DFT results

Formula; Space group; Theory; Result
trigonal KMnCrCl6; P-31c, #163; HSE06; theoretical least direct gap 3.36 eV
orthorhombic Y4InGe3; Pmm2, #25; r2SCAN; "mean Bader basin volume (Y) 17.5 Å³; mean Bader basin volume (In) 32.0 Å³; mean Bader basin volume (Ge) 30.2 Å³"
monoclinic Ba2CaPaO6; P2_1/c, #14; r2SCAN; "magnetisation 0.069 T; spin polarisation at Fermi level -99 %"
CuMg2GaS4; I-42m; r2SCAN; "mean Bader charge (Cu) 0.53 e; mean Bader charge (Mg) 1.67 e; mean Bader charge (Ga) 1.32 e; mean Bader charge (S) -1.30 e"
CaScHfPt2; I-4m2; r2SCAN; "elastic constant (C11) 138 GPa; elastic constant (C12) 89.1 GPa; elastic constant (C13) 88.1 GPa; elastic constant (C33) 146 GPa; elastic constant (C44) 25.7 GPa; elastic constant (C66) 47.5 GPa"
tetragonal Pb(AsF6)2; P-4m2, #115; r2SCAN+rVV10; density 4.31 g/cm³
tetragonal ScHfAs2; I4_1/amd, #141; r2SCAN; "wavelength (dip in reflectance) 730 nm; reflectance (dip in reflectance) 31 %"
orthorhombic MgHfZn6; Amm2, #38; r2SCAN; "plasma frequency 4.81 eV; rms Fermi velocity 6.76 ×10⁵ m/s; resistivity times mean free path 15.2 ×10⁻¹⁶ Ω m²; lowest plasma frequency 4.34 eV; highest plasma frequency 5.43 eV; resistivity times mean free path along best axis 11.7 ×10⁻¹⁶ Ω m²"